First-principles data

When F replacing Se in As$_2$Se$_3$ (diarsenic triselenide) (space group #12) (on the 4i site with 3 As neighbours at a mean 2.64 Å) is calculated with DD-RSH-CAM, the shortest F–As separation, defect charge +1 is 1.76 Å, the off-centre displacement of the F atom at charge +1 is 0.90 Å, the shortest F–As separation, defect charge -1 is 1.78 Å and the off-centre displacement of the F atom at charge -1 is 1.04 Å.